Calculated properties

A substitutional Cl impurity at the P site (ClP) in zinc-blende GaP [F-43m, no. 216] (neutral, Cl relaxed off the site) was studied in r2SCAN (remark: rough, as an atom is too loosely held to be harmonic), where its on-site force constant of Cl (softest direction) equals 1.2 eV/Å², its on-site force constant of Cl (intermediate direction) equals 4.6 eV/Å² and its on-site force constant of Cl (stiffest direction) equals 7.9 eV/Å².